Ca3Ge2O7 (Cmc21) was studied in G0W0 with spin-orbit coupling, where its calculated VBM–CBM gap equals 5.24 eV. SrGaSn (P63/mmc) was studied in rev-vdW-DF2, where its calculated VBM–CBM gap equals 0.00 eV. Pr2O2Se (P-3m1) was studied in r2SCAN+rVV10 (remark: 4f levels left out), where its calculated VBM–CBM gap equals 2.48 eV. Within DFT-HSE06, LiBe4P3 (Cmcm) is found to have a calculated VBM–CBM gap of 1.40 eV. Nb2S (P4/nmm) was studied in vdW-DF3-opt2, where its calculated VBM–CBM gap equals 0.00 eV. MgGaF5 (C2221) was studied in an optimally tuned hybrid with spin-orbit coupling, where its calculated VBM–CBM gap equals 11.77 eV. Sr2GeS4 (P21/m) was studied in DFT-HSE06, where its calculated VBM–CBM gap equals 3.44 eV. Within r2SCANh, stannite-type Cu2MgSnSe4 is found to have a calculated VBM–CBM gap of 0.90 eV.